Simulation summary

InF$_3$(01$\bar{1}$2), ligand transfer F* + BBr3 → Br* + BFBr2, which hands Br to a top In atom (originally bonded to 6 F), 1.17 nm² cell | rev-vdW-DF2//r2SCAN+rVV10 (remark: not checked against measurements) | ΔE of the deepest bound state found vs. the separated reactants: -2.46 eV | reaction energy from the deepest bound state found to the separated products: 1.29 eV
SiH$_3$SiH$_2$SiH$_2$* on Si-terminated IrSi(011) (b < a < c) at a preadsorbed Si coverage of 7.6 nm⁻², 1.57 nm² cell | r2SCAN+rVV10//rev-vdW-DF2 (remark: the same calculation in rev-vdW-DF2 missed its lab check on clean surfaces) | E$_f$ (vs. SiH$_4$(g), H$_2$(g)): -1.03 eV
amorphous GaZnO_x (Ga/Zn = 1/2), O atom (bonded to 2 Ga and 1 Zn at 1.84 to 1.95 Å), defect-free, quenched sample 7 | r2SCAN with semicore states (remark: such values missed their lab check; a learned potential made the glass) | ¹⁷O quadrupolar coupling constant C_Q: 4.53 MHz
Ir(111), with a quarter layer of O in fcc hollows (2×2), C atom (in C10H10Co2O4; bonded to O and 2 Co, and to Ir of the surface) of reacted dicobalt hexacarbonyl tert-butylacetylene (split into C10H10Co2O4 (on Ir), CO (on Ir and O) and CO2 (with O from the slab, with no bond to the surface)), coverage 0.98 per nm² | RPBE ΔSCF on r2SCAN+rVV10 geometries (remark: not checked against measurements; other products may be lower) | core-level C 1s binding-energy shift (relative to C bonded to O and Co in gaseous CCTBA, a mean over 6 such atoms, after adding the adsorbate-free surface's work function): -2.07 eV
diamond(111) surface whose top C atoms each carry one H, ordered monolayer of the alkyne C20H38 (C-H* + R-C≡CH → C-CH=CHR*, R = octadecyl), 4.56 molecules per nm², 1 per cell | rev-vdW-DF2 (remark: this kind of calculation missed its lab check; such changes were mostly too negative) | ΔWF upon coating (vacuum-level offset, band bending not included): -0.51 eV
lone Cl ad-atom on Zr(0001) | RPBE (remark: not checked against measurements; the program warned about an electronic state; the slab's magnetism may be an artefact) | E$_b$ of the adatom relative to the free atom (negative = bound): -4.675 eV
InAl$_3$As$_4$ (P$\bar{4}$3m), C$_\text{In}$, an ordered alloy, with the pure elements as reservoirs | rev-vdW-DF2 with HSE06 band edges (remark: not checked against measurements) | defect formation energy at mid-gap: 4.10 eV | ground-state defect charge for E$_F$ − E$_V$ = E$_g$/2: 1 e
baddeleyite-type HfO$_2$, Te$_\text{O}$, charge -1, spin 1/2, on the O site with 3 Hf at a mean 2.08 Å, about C1 symmetry, nucleus: Hf with 7 O at 2.04 to 2.28 Å, 3.03 Å from the atom with the most spin | r2SCAN on HSE06 geometries (remark: hardly checked against measurements for such a metal; the orbital term is left out, and may be large; the isotropic part lacks core polarization) | Hf-177 isotropic HFCC: -27.8 MHz | ¹⁷⁷Hf anisotropic hyperfine parameter b (A∥ = a + 2b): 5.42 MHz
hydrogenated amorphous silicon, with 10% H (modelled as H12Si108), reaction Si-H + HCl → Si-Cl + H2 of one molecule with one Si-H bond, at one 1.5 Å bond picked for a low product, with the attacked Si bonded to 1 H and 3 Si, and the leaving H to 1 Si, in the product | r2SCAN+rVV10 (remark: a learned potential made the glass) | distance from the molecule-derived Cl to the attacked Si site: 2.10 Å
the aqueous cleavage of the Si-O bond of Si(NH2)2(OH)-OSiH3 (a cluster model of silicon oxynitride) by H3PO4 with H3O⁺, 3 further explicit waters, etchant at 1 mol/L, its parts already together, an alternative to the lowest path found, associative path | ωB97M-V/C-PCM//B3LYP-D4 (remark: this method missed its lab check; rough, as a constrained structure stands in for a saddle) | activation free energy at 25 °C (largest rise from the reactants or any earlier minimum): 52.8 kJ/mol
bare ZrN(100) following fluorine adsorption, 7.2 × 10¹⁴ cm⁻² F added, removal of one surface atom as NF3(g), 0.84 nm² cell | RPBE//r2SCAN+rVV10 (remark: not checked against measurements; an upper bound) | removal energy of the most easily removed site found, with surface species providing any ligands: 13.94 eV
the second intermediate in the aqueous cleavage of the Si-O bond of Si(OH)2F-OSi(OH)3 (a cluster model of SiO2) by HF, 2 further explicit waters, etchant at 1 mol/L, associative path; at this point: adduct | B3LYP-D4/C-PCM | distance between the central Si and the leaving O: 1.896 Å
lone Hf ad-atom on Au(111) | transition-state theory on PBEsol with r2SCAN+rVV10's prefactor (remark: the same calculation in r2SCAN+rVV10 missed its lab check on barriers; the adatom is metastable, as it's lower once it enters or rearranges the surface; the prefactor is assumed, and may be tenfold off) | surface exchange rate per path for the adatom at 25 °C: 4.3e+06 s⁻¹ | surface exchange rate per path for the adatom at 100 °C: 6.3e+07 s⁻¹ | surface exchange rate per path for the adatom at 250 °C: 1.3e+09 s⁻¹ | surface exchange rate per path for the adatom at 400 °C: 7.4e+09 s⁻¹
polar orthorhombic (Pca21) Hf0.5Zr0.5O2, (011) film at -3% biaxial strain, one quasi-random Hf16Zr16O64 cell, uniform polarization reversal through the tetragonal structure | HSE06 on r2SCAN+rVV10 geometries | calculated E$_{gap}$ (at the transition state): 5.84 eV
WN (Pm$\bar{3}$m), Cl$_\text{i}$, Cl takes a site of N and pushes that atom out, under 1 bar of Cl2, if no compound forms | RPBE on rescaled r2SCAN geometries (remark: not checked against measurements; the lowest interstitial has a host atom off its site, which may take a high barrier to reach; in the undisturbed crystal it would dissolve less, bind to vacancies much more strongly and perhaps move faster) | log10 of the chlorine solubility (atoms per host atom) at 100 °C: -53.5 | log10 of the chlorine solubility (atoms per host atom) at 400 °C: -31.5 | log10 of the chlorine solubility (atoms per host atom) at 800 °C: -21.3
rutile GeO$_2$ (P4$_2$/mnm), Ag$_\text{Ge}$, charge -1, spin 1, about D2h symmetry, nucleus: Ge with 6 O at 1.82 to 1.92 Å, 3.46 Å from the atom with the most spin, mean of 4 alike | hybrid DFT (HSE06) (remark: the isotropic part lacks core polarization) | ⁷³Ge principal hyperfine coupling constant of smallest magnitude: -0.64 MHz | germanium-73 hyperfine tensor eigenvalue with the middle absolute value: -0.66 MHz | largest-magnitude principal value of the ⁷³Ge hyperfine tensor: -1.21 MHz